Computed values

crystal; space group; system; theory; result; measured
BeCd3Te4; Pmm2; -; DD-r²SCANH; theoretical direct band gap 2.224 eV; -
Al2B3P4Sb; R3m; same cell size and shape as Al2B3P4As; r²SCAN+SOC; theoretical direct band gap 1.330 eV; -
Br6Cs2GaNa; Fm-3m; -; DD-r²SCANH; theoretical direct band gap 4.116 eV; -
ordered Si0.25Ge0.75; R3m; (0001)-plane biaxial strain: +3%, cell clamped out of plane; HSE; "theoretical direct band gap 0.485 eV; elastic strain energy 23.75 meV atom⁻¹; half-trace of the in-plane stress tensor (compression negative) 5.333 GPa"; -
O8Pb6Si; F-43m; same cell size and shape as Sn6SiO8; HSE; "theoretical direct band gap 3.184 eV; optical transition energy (median) 6.689 eV"; -
Al3B2As5; R3m; -; TASK; theoretical direct band gap 1.080 eV; -
CsH; R3m; -; r²SCAN; theoretical direct band gap 2.904 eV; CsH (Fm-3m): band gap 4.4 eV (at zero pressure)
HRbS; Cmcm; P = 3 GPa, initial space group Ama2; DD-r²SCANH; theoretical direct band gap 5.997 eV; -
O6SSb2; C2/c; (010)-plane biaxial strain: -2.25%, cell clamped out of plane; PBE0-1/3; theoretical direct band gap 5.774 eV; -
wurtzite AlN; -; +1.12% shear, axes [0001] and [11-20]; B3LYP; theoretical direct band gap 6.214 eV; unstrained AlN (2H, P63mc): band gap 6.2 eV (300 K)
ordered In0.5Al0.5Cl3; C2; +0.5% biaxial strain parallel to (001); r²SCAN+D3(BJ); theoretical direct band gap 4.460 eV; -
AlGaN3Sc; P3m1; uniaxial strain ε = -1% along [1-100]; GGA-PBEsol; theoretical direct band gap 1.880 eV; -